DFT results

Cu3Ag3Sn2 in Pmm2, +2% biaxial strain in the (001) plane, other dimensions held
functional: PET-OMAD-S (machine-learned potential)
elastic strain energy: 7.967 meV/atom
direction-averaged in-plane stress σip (positive for tension): 3.822 GPa

hexagonal Y2O3 in #164, +2% (10-10) biaxial strain
functional: PBEsol
elastic strain energy: 4.162 meV/atom
direction-averaged in-plane stress σip (positive for tension): 2.589 GPa